Computed values

Compound & Case & Method & Result \\
\hline
otherwise clean Si(001)-2×1 with one Ge atom replacing the atom at the nearest equivalent top site not bonded to the site & reaction Cl* + H* → HCl(g) (recombinative desorption) at the two atoms of one dimer (Si-Cl and Si-H), 2.36 nm² cell & r2SCAN+rVV10 & ZPE contribution to the reaction energy, taken to the separated products -0.08 eV \\
Si(100)-(2×1), with one H on each dimer atom & etch step (*O)(*Si)(*SiH)SiH + H2O2(g) → (*O)(*SiH)SiH(OH) + *Si(OH) (H2O2 breaking the Si-Si back bond; O inserted in one of its back bonds), 1.18 nm² cell & r2SCAN+rVV10 & ΔZPE of reaction (separated reactants → product) 0.07 eV \\